Computed values

Q: What does rev-vdW-DF2 give for the band of the O-H stretch of hydrogen-bonded OH bonded to Ga and In (one mode per cell) at the reacting site after the step O-H* + O-MoO2Cl* → (O)2MoO2* + HCl (earlier: MoO2Cl2 binds at O-H and loses Cl as HCl) on amorphous InGaZnO4 with 6.9 OH per nm² (1.2 nm² cell) (remark: not checked against measurements; one small patch, and a learned potential made the glass; the product may have lower forms)?
A: The absolute IR intensity A per cell (E-field perpendicular to the surface) is 46 km/mol.

Q: What does PBEsol on HSE06 geometries give for C on O's site next to Sr on Hf's site in HfZrO4 (Pc) (polar orthorhombic phase, Hf and Zr in alternate (001) planes, charge +1, spin 1/2, on the O site with 2 Hf and 2 Zr at a mean 2.19 Å, about C1 symmetry, nucleus: Sr with 7 O at 2.26 to 3.08 Å, part of the defect, 3.13 Å from the atom with the most spin) (remark: this charge is never the stable one)?
A: The electric quadrupole coupling constant of strontium-87 is 97.8 MHz and the site spin magnetisation (Voronoi-cell integration) is -0.001 electrons.

Q: What does LAK on r2SCAN geometries give for a Zn atom (bonded to 5 O and 1 H; to 6 O without the defect; 2.05 Å from the defect) at interstitial H (charge -1; as H on metal; nearest metals Ga at 1.6 Å, Zn at 2.0 Å, Ga at 3.1 Å, Zn at 3.1 Å and Zn at 3.2 Å) in amorphous Ga-Zn oxide (Ga:Zn = 5:1) (remark: such values missed their lab check; a learned potential made the glass; usually not the lowest form at this charge; includes a lasting rearrangement of the glass)?
A: The ⁶⁷Zn quadrupole coupling constant (C_Q) is -14.6 MHz.

Task: estimate the PBEsol on HSE06 geometries result for the Mg–N complex (MgAl–NO) in θ-Al2O3 (charge +1, spin 1/2, on the O site with 3 Al at a mean 1.83 Å and the Al site with 6 O at a mean 1.93 Å, about C1 symmetry, nucleus: O with 3 Al at 1.76 to 1.88 Å, 2.56 Å from the atom with the most spin).
Answer: ¹⁷O isotropic hyperfine coupling constant -6.31 MHz, axial component of the ¹⁷O hyperfine tensor, (A∥ − A_iso)/2 -5.48 MHz, oxygen-17 quadrupole coupling constant (QCC) 2.81 MHz and site spin magnetisation (Voronoi-cell integration) 0.033 electrons

Q: What does DFT-r2SCAN give for Fe on Si's site near the interface of pseudomorphic Si0.75Ge0.25 on Si(001) (depth 2.1 Å in Si0.75Ge0.25 from interface 1, 4 Si nearest neighbours) (remark: one site in one model)?
A: The Hubbard U of the defect level, U_eff, with q = -1 as the middle charge state is 0.47 eV.

Q: What does LC-ωPBE-D3(BJ)/SMD//B3LYP-D4 give for the aqueous cleavage of the Si-O bond of Si(OH)3-OSi(OH)2F (a cluster model of SiO2) by HF with H3O⁺ (3 further explicit waters, etchant at 1 mol/L, its parts already together, associative path) (remark: this method missed its lab check; a lower path may exist)?
A: The free energy of activation ΔG_act (25 °C, max. rise from reactants or any prior minimum) is 65.4 kJ/mol and the base-10 logarithm of the per-bond Eyring rate in s⁻¹ at 25 °C and a pre-associated etchant concentration of 1 mol L⁻¹ is 1.3.

Q: What does DFT-r2SCAN give for cleavage fracture on a (111) plane decorated with Se_Ir substitutional defects in Ir (#225) (Se areal density 3.91 nm⁻², i.e. 1 per 4 in-plane primitive cells, uncharged cell, interlayer spacing 2.22 Å at the cut) (remark: not checked against measurements)?
A: The relaxed cleavage energy (sum over both faces) is 3.21 J m⁻².

Q: What does r2SCAN + transition-state theory with a kT/h prefactor give for a regular Si-N bond near the Si3N4/Si(001) interface (1.8 Å into the amorphous Si3N4 from interface 1, total charge 0, reaction: among the atoms of Si-N + H2O, a step that breaks Si-N and O-H and forms Si-O and N-H) (remark: one path at one site in one model; a more direct path may be much lower; not checked against measurements)?
A: The log10 kf (kf in s⁻¹, ZPE-corrected) at 125 °C is -2.9, the log10 kf (kf in s⁻¹, ZPE-corrected) at 400 °C is 3.8, the log10 of the ZPE-corrected reverse rate constant in s⁻¹ at 125 °C is -5.7 and the log10 of the ZPE-corrected reverse rate constant in s⁻¹ at 400 °C is 2.1.

Q: What does RPBE on rescaled r2SCAN geometries give for the N_i-O_i defect pair in Co (#225) (pair at 2.54 Å in a cell of 108 lattice sites, bridged by 2 host atoms, 6 Co in the first shell of N, 6 in that of O) (remark: not checked against measurements)?
A: The binding energy (positive for attraction) is -0.084 eV.

Task: estimate the PBEsol on HSE06 geometries result for Bi incorporated on the Y sublattice (BiY) in cubic Y2O3 (charge +1, spin 1/2, on the Y site with 6 O at a mean 2.28 Å, about S6 symmetry, nucleus: Bi with 6 O at 2.25 to 2.26 Å, part of the defect and with the most spin) (remark: this charge is never the stable one; the isotropic part lacks core polarization).
Answer: isotropic ²⁰⁹Bi hyperfine coupling a 22277 MHz and b for ²⁰⁹Bi (A∥ = a + 2b) 1.73 MHz

Q: What does rev-vdW-DF2 give for the elementary step Ta(CH3)2(NH)(ad) → Ta(CH3)2(ad) + NH(ad) on ε-TaN(10-11) terminated by N atoms (remark: the saddle has no imaginary mode on a rigid slab)?
A: The transition-state Ta–N bond length for the bond being broken is 3.27 angstrom, the net Bader charge of the adsorbate at the transition state is -0.43 e and the ZPVE correction to the forward barrier height is 0.02 eV.

Q: What does r2SCAN on r2SCAN+rVV10 geometries give for HfS2(P-3m1):Cl_S 1.04%, 3.1×10²⁰ cm⁻³ (non-SOC calculation, bulk layered phase, ordered array of charge-neutral dopants, undoped lattice constants from r2SCAN+rVV10) (remark: the same calculation in HSE06 missed its lab check)?
A: The conductivity effective mass along c (pristine host, rigid-band model, same electron density) is 2.72 m0 and the Drude effective mass transverse to the c axis of the dopant-free host with the same number of electrons in rigid bands is 0.485 m0.

Q: What does LAK ΔSCF on r2SCAN geometries give for a Zn atom (neighbours O at 1.89, 1.92, 2.01 and 2.05 Å; nearest metal In at 2.87 Å) in amorphous In-Ga-Zn-O (In:Ga:Zn = 2:1:2) (pristine, quenched model 6) (remark: not checked against measurements; a learned potential made the glass)?
A: The Zn 2p core-level shift (CLS) from the mean Zn binding energy in the pristine film is -0.02 eV.

Q: What does DFT-r2SCAN give for one C atom captured by the N monovacancy in Ti2AlN (titanium aluminum nitride) (#194) (6-fold Ti-coordinated C, relative to the defect-free host, chemical potentials of diamond and pure N) (remark: not checked against measurements)?
A: The E_sol (no ZPE) is 1.73 eV.

Task: estimate the TASK result for carbon on the oxygen site near the interface of a-HfO2 on a-In3GaZn2O8 (6.4 Å from interface 2 on the amorphous In3GaZn2O8 side) (remark: one site in one model; one charge is only metastable; includes a wider rearrangement of the stack; the same calculation in HSE06 missed its lab check).
Answer: (+6/+5) charge transition level above the VBM of amorphous In3GaZn2O8 3.07 eV

Q: What does HSE06 ΔSCF on r2SCAN geometries give for the F–Ge complex (FC–GeSi) in 4H-SiC (4H polytype, charge -1, on the C site with 4 Si at 1.88 to 1.90 Å and the Si site with 4 C at 1.88 to 1.89 Å, atom: F with 1 Si at 1.64 Å, part of the defect) (remark: such values missed their lab check, which had only other elements)?
A: The F 1s XPS chemical shift vs. F on the C site (q = +1) is -1.85 eV.

Q: What does ωB97M-V//ωB97X-D3(BJ) give for the gas-phase conversion of BF2CH3 to BF3 via protonolysis by HF with release of CH4 (remark: this method missed its lab check on activation energies)?
A: The H(TS) − H(separated reactants) at 298 K on the singlet (S = 0) surface is 101.0 kJ/mol.

Q: What does LAK on r2SCAN geometries give for an In atom (bonded to 5 O at 2.05 to 2.44 Å) in a-In-Zn-O (cation ratio In:Zn = 1:1) (pristine, quenched model 7) (remark: such values missed their lab check, which had only other elements; a learned potential made the glass)?
A: The C_Q(¹¹⁵In) is 194 MHz.

Q: What does rev-vdW-DF2 give for an overlayer of Cl adatoms on the Al/Cu-terminated θ-phase CuAl2(101) surface (1.41 nm² surface supercell) (remark: the surface itself rearranges)?
A: The work function for an areal density of 7.1 adsorbates per nm² is 5.25 eV, the average QTAIM (Bader) charge per adsorbate at 7.1 nm⁻² is -0.76 e, the work function for an areal density of 8.5 adsorbates per nm² is 5.47 eV, the average QTAIM (Bader) charge per adsorbate at 8.5 nm⁻² is -0.75 e, the work function for an areal density of 9.9 adsorbates per nm² is 5.25 eV and the average QTAIM (Bader) charge per adsorbate at 9.9 nm⁻² is -0.76 e.

Q: What does DFT-r2SCAN give for an O atom (bonded to 2 In, 1 Ga and 1 Zn; to 2 In and 1 Ga without the defect; 3.08 Å from the defect) at interstitial H (charge -1; as a hydroxyl; nearest metals Ga at 2.4 Å, Ga at 2.5 Å, In at 2.6 Å, Ga at 2.7 Å and In at 2.9 Å) in amorphous In-Ga-Zn-O (In:Ga:Zn = 2:3:1) (remark: not checked against measurements; a learned potential made the glass; it may ionize in a larger cell; metals trap two of the electrons, and in HSE06 such forms are almost never as stable as charge +1; without the cell's charged background, about 0.2 eV higher per unit of positive charge; with the core hole its sign may differ)?
A: The O 1s binding energy shift in the initial-state approximation, relative to the O mean in the pristine film is -0.69 eV and the ΔEB(O 1s, initial state) with respect to the same site in the defect-free cell is -0.50 eV.

Q: What does DFT-r2SCAN give for cleavage through a sheet of Ca on Rh sites in the (111) plane of Rh (Fm-3m) (4.0 Ca per nm² or 1 per 4 primitive cells of the plane, neutral cell, cut between atomic planes 2.19 Å apart, with Ca on the relaxed surface after cleaving) (remark: r2SCAN probably overstates the clean faces' magnetism)?
A: The work function φ (of the face with Ca) is 2.98 eV.

Task: estimate the DD-r2SCAN result for a H interstitial (H_i) in GaP (gallium phosphide) (spin-polarized, total moment 0 μB at charge state +1 and 1 μB at charge state 0, not the lowest-energy structure but a metastable one at charge state +1) (remark: one charge is never the lowest (negative U); such values missed their lab check).
Answer: emission FWHM at 0 K for electron capture in charge state +1 0.19 eV and PL FWHM (0 K, hole capture, initial charge 0) 0.19 eV

Q: What does RPBE on r2SCAN geometries give for Nb diffusing by the vacancy mechanism in W2C (tungsten carbide) (#162) (occupying the W lattice site, associated with a missing W atom) (remark: the same calculation in r2SCAN missed its lab check)?
A: The Q at fixed vacancy concentration is 3.00 eV.

Q: What does RPBE on rescaled r2SCAN geometries give for a self-supporting film (orientation (010), thickness 0.46 nm) of RhSi (rhodium silicide) (#62) (thickness of 3 atomic planes) (remark: functionals differ widely on its moments)?
A: The N(EF) is 0.851 states/(eV atom).

Q: What does r2SCAN+rVV10 give for the reaction O-H* + TiCl4 → O-TiCl3* + HCl (first ligand exchange) on hydroxylated ZrO2(-111) of the monoclinic phase, with 2.3 terminal and 2.3 bridging OH groups and 2.3 H2O per nm² (1.33 nm² surface cell) (remark: not checked against measurements; includes a rearrangement of the surface; other bonds change too)?
A: The adsorption energy E_ads of the reactant (negative = exothermic) is -2.24 eV.

Q: What does DFT-r2SCAN give for an O atom (neighbours Ga at 1.92 Å (which has 4 O), In at 2.23 Å (6 O), In at 2.27 Å (5 O), In at 2.40 Å (6 O); 2.77 Å from the defect) at an O vacancy holding one H (charge +1; as H on metal; the missing O was bonded to 1 In and 2 Ga; nearest metals Ga at 1.9 Å, Ga at 2.5 Å, In at 2.6 Å, In at 2.9 Å and Ga at 3.6 Å) in amorphous In-Ga oxide (In:Ga = 2:1) (remark: such values missed their lab check; a learned potential made the glass; the sign means little, as η is near 1)?
A: The ¹⁷O quadrupolar coupling constant C_Q is -3.03 MHz and the η (EFG) is 0.90.

Q: What does DFT-r2SCAN give for HfC (hafnium carbide) (#225) (under [111] uniaxial tensile stress)?
A: The true stress in tension at 15% strain is 59.8 GPa.

Q: What does DFT-PBEsol give for Re_3 on fully CH3-terminated Si(111) (one CH3 on each top Si atom) (most stable configuration found, no reaction with the surface) (remark: the same calculation in r2SCAN+rVV10 missed its lab check; rests on an intact structure that is metastable against reacting with the surface; a cluster changed between flat and heaped in this method; the flat form may be barely stable, or a saddle)?
A: The binding energy per atom relative to isolated adatoms (positive = bound) is 3.31 eV, the single-atom removal energy, referenced to an isolated adatom on the surface is 5.09 eV, the ΔE per atom relative to bulk metal is 5.41 eV and the Eb/n relative to isolated gas-phase atoms (positive = bound) is 3.38 eV.

Q: What does r2SCAN+rVV10 give for the reaction Si-O + NH3 → Si-NH2 + H-O of one molecule with one Si-O bond in amorphous Hf2Si2O5N2 network (at one 1.61 Å bond picked for a low product, with the attacked Si bonded to 3 O and 1 N, and the leaving O to 1 Si and 1 Hf at an angle of 97° to the bond) (remark: barely checked against measurements; a learned potential made the glass; probably about 0.2 eV too low, to judge by coupled cluster on molecules; the search is unsure in glasses with a metal; the highest of 2 saddles)?
A: The energy of the transition state with respect to the separated reactants (free molecule and glass) is 1.11 eV.

Task: estimate the ωB97M-V/C-PCM//B3LYP-D4 result for the aqueous-phase reaction of HF plus HCl with the low-k SiCOH model cluster Si(CH3)(OH)2–OSi(OH)3 that breaks the Si–O bond (3 additional explicit water molecules, 1 M preassociated etchant, alternative associative pathway, not the lowest path found) (remark: this method missed its lab check).
Answer: free energy of activation ΔG_act (25 °C, max. rise from reactants or any prior minimum) 55.2 kJ/mol

Q: What does r2SCAN+rVV10//rev-vdW-DF2 give for Si2Cl6(ads) → SiCl2SiCl3(ads) + Cl(ads) on MoSi2(112) (tetragonal, Si termination, F precoverage 12.1 nm⁻²) (1.24 nm² surface supercell) (remark: the same calculation in rev-vdW-DF2 missed its lab check on clean surfaces' barriers; the surface itself rearranges; the layer rearranges into a higher form than its reference, and a lower one may exist; may include a further rebuilding of the surface)?
A: The intrinsic activation energy of the surface step, from the adsorbed reactant is 4.92 eV and the energy of the activated complex relative to the reactant in the gas phase is 4.21 eV.

Task: estimate the HSE06 ΔSCF on r2SCAN+rVV10 geometries result for a Cl atom (in Cl3Si; bonded to Si; Cl-Si 2.05 Å; one of 2 alike) of the adsorbed product of the step Si2Cl6 → SiCl3* + SiCl3* (SiCl3 = trichlorosilyl) on bare rutile TiO2(110) (coverage 0.87 per nm²) (remark: not checked against measurements; the product may have lower forms).
Answer: Cl 2p3/2 binding energy shift relative to Cl bonded to Si in gas-phase Si2Cl6 -2.03 eV